Computed values

crystal; system; theory; remark; result
an O vacancy near the interface of amorphous Al2O3 on amorphous InGaZn4O7; 0.4 Å into the amorphous Al2O3 from interface 2, at a site bonded to 2 Al + 1 In; DFT (r2SCAN); "one site in one model; one charge is only metastable; a nearby site is lower; a lower state of another sort isn't counted; includes a wider rearrangement of the stack; not converged with the cell's size; an unsure charge correction; a lower structure may be missing; the same calculation in HSE06 missed its lab check"; "transition level above valence band of amorphous InGaZn4O7 (+2/+1) 2.62 eV; transition level above valence band of amorphous InGaZn4O7 (+2/0) 2.00 eV"
O vacancy near the amorphous HfO2/amorphous InGaZn4O7 interface; 2.7 Å into the a-InGaZn4O7 from interface 1; hybrid DFT (HSE06); "one site in one model; one charge is only metastable; the glass itself may hold the carrier; includes a wider rearrangement of the stack; a lower structure may be missing; this method missed its lab check"; transition level above valence band of amorphous InGaZn4O7 (+2/0) 2.89 eV